Computed values

HSE06 on r2SCAN geometries predicts that an O atom (bonded to 4 Zn; 3.24 Å from the defect) at an O vacancy (charge +2; the missing O was bonded to 1 In, 1 Ga and 1 Zn; nearest metals Zn at 1.7 Å, In at 2.1 Å, Ga at 2.9 Å, Zn at 3.2 Å and Zn at 3.5 Å) in amorphous InGaZnO4 (cooled at 270 K/ps) (remark: such values missed their lab check; a learned potential made the glass; includes a lasting rearrangement of the glass) has a quadrupole coupling C_Q of ¹⁷O of -1.81 MHz.